Calculated properties

hybrid DFT (HSE06) run on cubic diamond (carbon), (110) surface, film thickness: 8.8 Å, termination: H finished: ionization energy = 3.76 eV
hybrid DFT (HSE06) run on WMoS3Se [Cm, #8], 2D sheet, 2-layer slab (remark: doubtful) finished: ionization energy = 5.19 eV
hybrid DFT (HSE06) run on gallium aluminum arsenide (GaAlAs2) [P3m1, #156], (11-20) surface, thickness t = 10.0 Å finished: ionization energy = 5.71 eV
hybrid DFT (HSE06) run on rock-salt CsF [Fm-3m], (110) surface, 8.5 Å film finished: ionization energy = 6.54 eV
DFT (r2SCAN) run on In2GaAs2Sb(010) surface [Cm, #8], thickness t = 4.3 Å finished: ionization energy = 5.23 eV
DFT (PBE) run on α-quartz silica(0001) surface, thickness t = 5.5 Å finished: ionization energy = 8.28 eV; vs experiment: SiO2 (amorphous): ionisation energy 9.4 eV
optB88-vdW run on BiSbTe3, 2D sheet finished: ionization energy = 5.44 eV
DFT (PBE) run on t-hafnium oxide(100) surface, thickness t = 3.6 Å finished: ionization energy = 6.16 eV
DFT (PBEsol) run on tin germanide (SnGe2) [P3m1, #156], (11-20) surface, film thickness: 4.2 Å, termination: H finished: ionization energy = 4.89 eV
optB88-vdW run on SiSSe [P3m1, #156], 2D sheet, 3-layer slab (remark: doubtful) finished: ionization energy = 6.25 eV
hybrid DFT (HSE06) run on Mo3Se2S4, neutral Se vacancy in a sheet, 36-atom cell (remark: doubtful) finished: ionization energy = 5.97 eV
AM05 run on antimony trisulfide, 2D sheet finished: ionization energy = 5.92 eV
DFT (PBEsol) run on Ag2TaNbO6 [R-3], (11-20) surface, 5.5 Å film finished: ionization energy = 5.72 eV
PBE+D3(BJ) run on potassium sodium lithium telluride (KNaLi2Te2) [Pmma, #51], (110) surface, thickness t = 7.0 Å finished: ionization energy = 4.42 eV
PBE0@PBE run on lead tin oxide (PbSnO2) [P4/nmm, #129], 2D sheet, 1L nanosheet (remark: doubtful) finished: ionization energy = 5.37 eV
DFT (r2SCAN) run on In2GaTe2Se(11-20) surface [P3m1, #156], thickness t = 8.4 Å finished: ionization energy = 4.68 eV
LDA+U run on manganese disulfide [P-1, #2], 2D sheet, 2-layer slab finished: ionization energy = 5.94 eV
DFT (r2SCAN) run on α-cristobalite germanium dioxide(001) surface, thickness t = 18.0 Å finished: ionization energy = 8.33 eV
SCAN run on NaSbSeTe(11-20) surface [R3m, #160], thickness t = 8.4 Å finished: ionization energy = 4.62 eV
PW91 run on lithium copper aluminum arsenide (Li2CuAlAs2) [R3m, #160], (11-20) surface, thickness t = 8.3 Å finished: ionization energy = 3.91 eV
DFT (PBEsol) run on scandium oxide(0001) surface [R-3c, #167], thickness t = 9.4 Å finished: ionization energy = 8.09 eV
DFT (r2SCAN) run on zircon-type thorium silicate(110) surface, thickness t = 7.6 Å finished: ionization energy = 7.24 eV
hybrid DFT (HSE06) run on theta-Al2O3 [C2/m], (100) surface, 11.5 Å film finished: ionization energy = 8.21 eV
PBE+D3(BJ) run on Bi2SSe2 [R-3m, #166], 2D sheet, 3-layer slab finished: ionization energy = 5.49 eV